Calculated properties

When a Ga atom (bonded to 4 O; 3.72 Å from the defect) at an O vacancy holding two H (charge 0; as two H on metals; the missing O was bonded to 2 In, 1 Ga and 1 Zn; nearest metals In at 1.6 Å, Ga at 1.8 Å, Zn at 2.7 Å, In at 3.3 Å and Ga at 3.8 Å) in a-In–Ga–Zn–O with cation ratio In:Ga:Zn = 1:3:2 is calculated with r²SCAN (remark: such values missed their lab check; a learned potential made the glass; the structure isn't a minimum in HSE06; includes a lasting rearrangement of the glass), the gallium-71 quadrupolar coupling C_Q is -18.7 MHz and the asymmetry parameter η of the electric field gradient tensor is 0.26.
When a Ga atom (bonded to 5 O; 3.35 Å from the defect) at an O vacancy holding one H (charge +1; as H on metal; the missing O was bonded to 1 In, 1 Ga and 1 Zn; nearest metals Zn at 2.0 Å, Ga at 2.0 Å, In at 2.5 Å, Ga at 2.7 Å and Ga at 3.1 Å) in InGaZnO4 (amorphous) is calculated with r²SCAN (remark: such values missed their lab check; a learned potential made the glass; the sign means little, as η is near 1), the gallium-71 quadrupolar coupling C_Q is 9.7 MHz and the asymmetry parameter η of the electric field gradient tensor is 0.99.
We ran LAK on r2SCAN geometries on a Ga atom (bonded to 5 O at 1.86 to 2.24 Å) in Ga2O3 (amorphous) (defect-free, quenched sample 2) (remark: such values missed their lab check; a learned potential made the glass) and found that its gallium-71 quadrupolar coupling C_Q is 10.5 MHz.
When a Ga atom (bonded to 4 O; 3.73 Å from the defect) at interstitial H (charge +1; as a hydroxyl; nearest metals In at 2.4 Å, In at 2.8 Å, Zn at 2.8 Å, In at 2.8 Å and In at 2.9 Å) in a-In–Ga–Zn–O with cation ratio In:Ga:Zn = 3:1:1 is calculated with LAK on r2SCAN geometries (remark: such values missed their lab check; a learned potential made the glass), the gallium-71 quadrupolar coupling C_Q is 19.9 MHz.
When a Ga atom (bonded to 4 O; 2.63 Å from the defect) at interstitial H (charge -1; as H on metal; nearest metals Ga at 1.5 Å, Ga at 2.6 Å, Ga at 2.9 Å, In at 2.9 Å and In at 3.3 Å) in amorphous InGaO_x (In/Ga = 2/1) is calculated with HSE06 on r2SCAN geometries (remark: such values missed their lab check; a learned potential made the glass; usually not the lowest form at this charge; includes a lasting rearrangement of the glass), the gallium-71 quadrupolar coupling C_Q is 13.8 MHz.
We ran HSE06 on r2SCAN geometries on a Ga atom (bonded to 5 O; 2.91 Å from the defect) at interstitial H (charge +1; as a hydroxyl; nearest metals In at 2.6 Å, In at 2.7 Å, In at 2.8 Å, Ga at 2.9 Å and In at 3.5 Å) in amorphous InGaO_x (In/Ga = 3/1) (remark: such values missed their lab check; a learned potential made the glass) and found that its gallium-71 quadrupolar coupling C_Q is -18.0 MHz.
When a Ga atom (neighbours O at 1.89, 1.92, 1.99 and 2.08 Å; H at 1.58 Å; nearest metal Zn at 2.88 Å; 1.58 Å from the defect) at an O vacancy holding two H (charge 0; as two H on metals; the missing O was bonded to 2 Ga and 1 Zn; nearest metals Ga at 1.9 Å, Zn at 1.9 Å, Ga at 2.2 Å, Ga at 2.8 Å and In at 3.6 Å) in a-In–Ga–Zn–O with cation ratio In:Ga:Zn = 2:1:1 is calculated with HSE06 on r2SCAN geometries (remark: such values missed their lab check; a learned potential made the glass; includes a lasting rearrangement of the glass; the sign means little, as η is near 1), the gallium-71 quadrupolar coupling C_Q is -22.6 MHz and the asymmetry parameter η of the electric field gradient tensor is 0.97.
When a Ga atom (bonded to 4 O; 2.87 Å from the defect) at interstitial H (charge +1; as a hydroxyl; nearest metals Ga at 2.4 Å, In at 2.4 Å, Zn at 2.5 Å, Ga at 2.6 Å and Ga at 2.9 Å) in a-In–Ga–Zn–O with cation ratio In:Ga:Zn = 2:3:1 is calculated with LAK on r2SCAN geometries (remark: such values missed their lab check; a learned potential made the glass), the gallium-71 quadrupolar coupling C_Q is -21.4 MHz.
We ran r2SCAN with semicore states on a Ga atom (bonded to 4 O at 1.83 to 1.92 Å) in a-In–Ga–Zn–O with cation ratio In:Ga:Zn = 4:2:3 (defect-free, quenched sample 6) (remark: such values missed their lab check; a learned potential made the glass) and found that its gallium-71 quadrupolar coupling C_Q is 22.1 MHz.
We ran HSE06 on r2SCAN geometries on a Ga atom (bonded to 4 O; 3.59 Å from the defect) at interstitial H (charge -1; as a hydroxyl; nearest metals Ga at 2.5 Å, Ga at 2.5 Å, Zn at 2.6 Å, Zn at 2.7 Å and Ga at 3.1 Å) in amorphous Ga-Zn oxide (Ga:Zn = 2:1) (remark: such values missed their lab check; a learned potential made the glass; metals trap two of the electrons, and in HSE06 such forms are almost never as stable as charge +1; includes a lasting rearrangement of the glass) and found that its gallium-71 quadrupolar coupling C_Q is -14.5 MHz.
When a Ga atom (bonded to 4 O; 3.43 Å from the defect) at an O vacancy holding one H (charge -1; as H on metal; the missing O was bonded to 1 In and 2 Ga; nearest metals Ga at 1.7 Å, In at 1.8 Å, Ga at 2.3 Å, Ga at 3.2 Å and Ga at 3.3 Å) in amorphous In-Ga-Zn oxide (In:Ga:Zn = 1:4:1) is calculated with r²SCAN (remark: such values missed their lab check; a learned potential made the glass; metals trap two of the electrons, and in HSE06 such forms are almost never as stable as charge +1), the gallium-71 quadrupolar coupling C_Q is 8.8 MHz and the asymmetry parameter η of the electric field gradient tensor is 0.49.
When a Ga atom (bonded to 4 O; 2.90 Å from the defect) at an O vacancy holding two H (charge 0; as two H on metals; the missing O was bonded to 2 Ga and 2 Zn; nearest metals Zn at 1.8 Å, Ga at 2.0 Å, Ga at 2.1 Å, Zn at 2.3 Å and Ga at 3.3 Å) in amorphous GaZnO_x (Ga/Zn = 5/1) is calculated with LAK on r2SCAN geometries (remark: such values missed their lab check; a learned potential made the glass), the gallium-71 quadrupolar coupling C_Q is 11.7 MHz.